gas-phase ligand exchange between CrO2Cl2 and AlI3 to form CrO2ClI and AlClI2
functional: r²SCAN-D4//ωB97X-D3(BJ)
remark: not checked against measurements
reaction enthalpy at 298 K: -21.3 kJ/mol

gallium nitride (GaN), Mn_Ga-As_N associate, in its lowest form at each charge
functional: r2SCAN meta-GGA
remark: not checked against measurements
lowest principal value of the elastic dipole (positive if it expands the crystal) (charge 0): 12.6 eV
middle principal value of the elastic dipole (positive if it expands the crystal) (charge 0): 24.5 eV
highest principal value of the elastic dipole (positive if it expands the crystal) (charge 0): 24.5 eV

beta-gallium oxide, point defect Rh_Ga, charge +1, spin 1/2, on the Ga site with 6 O at a mean 2.00 Å, about Cs symmetry, nucleus: Ga with 6 O at 1.92 to 2.10 Å, 3.08 Å from the atom with the most spin, mean of 2 alike
functional: HSE06 hybrid DFT
remark: the isotropic part lacks core polarization
isotropic ⁶⁹Ga hyperfine coupling a: -7.94 MHz
axial ⁶⁹Ga hyperfine coupling b (A∥ = a + 2b): 0.45 MHz

clean Ru(0001) surface, one impact of a neutral 50 eV Ar atom, incident along the normal, on a line that passes 0.77 Å from Ru at the top and 1.30 Å from Ru 2.0 Å below the top, slab at 0 K, at the moment of the greatest force on the projectile
functional: r²SCAN molecular dynamics
remark: one trajectory, not a mean
force on the projectile: 98.6 eV/Å
distance from the projectile to the nearest Ru atom: 1.39 Å
depth of the projectile (below the host's highest atom, negative above it): -0.97 Å
kinetic energy of the projectile: 15.73 eV

gallium arsenide (GaAs), Si_As-N_As associate, charge -1, Cs symmetry, atom: the defect's Si, with 4 Ga as neighbours
functional: r2SCAN meta-GGA
on-site force constant (stiffest axis, with all other atoms held): 13.1 eV/Å²
on-site force constant (middle axis, with all other atoms held): 12.0 eV/Å²
on-site force constant (softest axis, with all other atoms held): 11.6 eV/Å²

fluorine-modified monoclinic ZrO2(-111) (formerly bare, O substituted by 2 F, 0.8 per nm²), recoil ejection of ZrF from the surface, kick along the outward normal to the group ZrF as a whole with ligands that it shared with its neighbours, which has 5 Zr-O, 1 Zr-F and 1 F-Zr bonds to the surface and whose Zr lies 1.15 Å below the highest atom, 1.33 nm² cell at 0 K
functional: HSE06 on r²SCAN geometries
remark: not checked against measurements
frozen-atom removal energy (to take neutral ZrF far away with every atom frozen): 21.09 eV

amorphous In-Ga-O with In:Ga = 2:1, In atom (bonded to 6 O; 2.73 Å from the defect) at interstitial H (charge +1; as a hydroxyl; nearest metals In at 2.5 Å, In at 2.7 Å, In at 2.7 Å, In at 2.8 Å and In at 2.9 Å)
functional: HSE06 on r²SCAN geometries
remark: such values missed their lab check, which had only other elements; a learned potential made the glass
quadrupole coupling C_Q of ¹¹⁵In: -259 MHz

amorphous SiO2 with 4.1 OH per nm², band of the O-H stretch of weakly hydrogen-bonded OH bonded to Si (one mode per cell) at the reacting site before the step O-H* + O-Ru(EtCp)* → (O)2Ru* + EtCpH (earlier: Ru(EtCp)(dmpd) binds at O-H and loses dmpd as Hdmpd; dmpd = 2,4-dimethylpentadienyl), 1.5 nm² cell
functional: DFT (PBEsol)
remark: not checked against measurements; one small patch, and a learned potential made the glass; rough, from few k-points
infrared intensity (per cell, summed over both in-plane directions): 360 km/mol

NiSi [Pnma], Br trapped at a vacancy of Ni, Br next to 5 Ni and 3 Si, one Si atom moved from its own site to a site of Ni
functional: RPBE on rescaled r²SCAN geometries
remark: not checked against measurements; the small cell strains the interstitial, raising its energy
binding energy of interstitial Br to the vacancy (positive if they attract, without zero-point energy): 1.76 eV
binding energy of interstitial Br to the vacancy (positive if they attract, with zero-point energy from r2SCAN): 1.76 eV

bixbyite indium oxide, point defect La_In, C2-symmetric In site, charge +2, no free-carrier scattering, 1e20 defects/cm³
functional: r²SCAN + T-matrix and Boltzmann transport
remark: this method missed its lab check on dopants that give free carriers; the defect's scattering is probably a little low; rough, as an atom is too loosely held to be harmonic
mean phonon-defect scattering rate (0.5 THz): 1.5 ns⁻¹
mean phonon-defect scattering rate (1 THz): 62 ns⁻¹
mean phonon-defect scattering rate (1.5 THz): 160 ns⁻¹
mean phonon-defect scattering rate (2 THz): 120 ns⁻¹
mean phonon-defect scattering rate (3 THz): 120 ns⁻¹
mean phonon-defect scattering rate (4 THz): 100 ns⁻¹

HfO2 + 3.12 at.% Mg + 3.12 at.% W (cation basis), orthorhombic Pbca, antipolar, stress-free, one quasi-random Hf30MgWO64 cell
functional: HSE06 on r²SCAN+rVV10 geometries
remark: not checked against measurements
computed band gap (counting any defect levels): 3.89 eV

amorphous In-Ga-O with In:Ga = 3:1, O atom (bonded to 3 In; 3.12 Å from the defect) at an O vacancy (charge 0; the missing O was bonded to 3 In and 1 Ga; nearest metals In at 1.7 Å, In at 2.0 Å, Ga at 2.4 Å, In at 2.7 Å and In at 3.6 Å)
functional: HSE06 on r²SCAN geometries
remark: such values missed their lab check; a learned potential made the glass
quadrupole coupling C_Q of ¹⁷O: 5.34 MHz

bare (0001) β-Si3N4, C atom (in C2H6N; bonded to 3 H and N; 2.3 Å above the adsorbate-free surface's top heavy atom) of reacted Ti(NMe2)4 (split into C6H18N3Ti (on N and Si) and C2H6N (on Si)), coverage 0.67 per nm²
functional: r²SCAN ΔSCF on r²SCAN+rVV10 geometries
remark: not checked against measurements; the surface is metastable, as it has a lower form; other products may be lower
core-level C 1s binding-energy shift (relative to C bonded to 3 H and N in gaseous Ti(NMe2)4, a mean over 8 such atoms): 0.17 eV
initial-state part of the C 1s shift (relative to C bonded to 3 H and N in gaseous Ti(NMe2)4, a mean over 8 such atoms): 1.27 eV
final-state (screening) part of the C 1s shift (relative to C bonded to 3 H and N in gaseous Ti(NMe2)4, a mean over 8 such atoms): -1.10 eV

CH3N(CH2)CH3 on the Al/Cu-terminated η2-CuAl(001) surface, with a the longest and b the shortest cell axis
functional: rev-vdW-DF2
net Bader charge on the adsorbate: -0.83 e
work function change on adsorption (one adsorbate per 1.23 nm²): -0.61 eV
highest harmonic wavenumber of the adsorbate: 3015 cm-1

regular Zr-O bond near the a-ZrO2/a-Al2O3 interface, 1.3 Å into the amorphous ZrO2 from interface 1, total charge 0, reaction: Zr-O + H2 → Zr-H + H-O
functional: HISS
remark: one path at one site in one model; an end point may not be fully relaxed; more than one step, with one saddle converged; not checked against measurements
forward barrier: 0.48 eV

CoAl [Pm-3m], P trapped at a vacancy of Al, P next to 8 Co and 6 Al, including the vacancy's formation, P taken from P2 gas, removed Al referred to the pure element
functional: PBEsol on rescaled r²SCAN geometries
remark: not checked against measurements; run without spin, though r2SCAN would give the crystal moments
solution energy (without zero-point energy): -0.63 eV
solution energy (with zero-point energy from r2SCAN): -0.60 eV